Calculated properties

tetragonal TaNbFe$_{2}$ [P4/mmm, no. 123] was studied in r²SCAN, where its first-neighbor distance r(Ta–Fe) equals 2.65 Å and its first-neighbor distance r(Nb–Fe) equals 2.67 Å.